Crystal	Space group	Functional	Remark	Result
NaBaAs<sub>2</sub> (sodium barium arsenide)	#62	r²SCAN+rVV10	-	states at the Fermi level per eV per atom of its element (Ba 5d) 0.13; states at the Fermi level per eV per atom of its element (As 4s) 0.028; states at the Fermi level per eV per atom of its element (As 4p) 0.34
EuCN<sub>2</sub>	#62	hybrid DFT (HSE06)	-	calculated band gap 2.3 eV
Er<sub>2</sub>Zn(SO<sub>4</sub>)<sub>2</sub>(TeO<sub>3</sub>)<sub>2</sub>	#2	DFT (r2SCAN)	4f levels left out	calculated least direct gap slope with log volume -0.54 eV; hydrostatic bulk modulus 51.0 GPa
MnPdTeO6	P-31c	r²SCAN+U	-	electron mass (in the ab plane) 5.4 m_e; electron mass (along c) 5.4 m_e
Y-Pd-Al compound Y<sub>5</sub>Pd<sub>4</sub>Al	#123	DFT (r2SCAN)	-	bulk modulus 88 GPa
K<sub>4</sub>P<sub>2</sub>Se<sub>6</sub>·4H<sub>2</sub>O	#64	DFT (r2SCAN)	-	shear modulus 7.9 GPa; Young's modulus 21.0 GPa; Poisson ratio 0.32; density 2.85 g/cm³; hydrostatic bulk modulus 19.6 GPa; universal anisotropy index 1.4
La5YS6	C2/m	hybrid DFT (HSE06)	-	calculated band gap 0.0 eV
RaLaAgTe<sub>3</sub> (radium lanthanum silver telluride)	#63	r²SCAN+rVV10	-	band centre from the valence band top (filled shells, Te 5s) -10.26 eV; electrons per atom (filled shells, Te 5p) 4.9; band centre from the valence band top (filled shells, Te 5p) -1.81 eV